DFT results

We ran PBE on Ru2CaBaO6 [Amm2] and found that its mean atomic volume is 12.6 Å^3/atom.
When AlIn2P3 [I-4m2] is calculated with PW91, the mean atomic volume is 24.3 Å^3/atom.
We ran PET-OMat-S (machine-learned potential) on TaZr [P-3m1] and found that its mean atomic volume is 20.7 Å^3/atom.
When Cd3F2Br4 [I4/mmm] (under biaxial strain of +0.8% in the (001) plane) is calculated with SevenNet-0 (machine-learned potential), the mean atomic volume is 31.8 Å^3/atom.
When Fe2Co [Fmmm] (under biaxial strain of -3% in the (001) plane) is calculated with MACE-MPA-0 (machine-learned potential), the mean atomic volume is 11.3 Å^3/atom.
We ran PBEsol on Zn3Cd4MgO8 [Pm] (uniaxial [001] strain of +1.2%) and found that its mean atomic volume is 13.9 Å^3/atom.
When Ti3LiO4 [Cmmm] (at a pressure of 15 GPa) is calculated with PBE, the mean atomic volume is 8.7 Å^3/atom.
When CuNiZr [P-62m] is calculated with SevenNet-0 (machine-learned potential) (remark: doubtful: it relaxed to a cell whose proportions differ from the given one's by over 8%), the mean atomic volume is 15.1 Å^3/atom.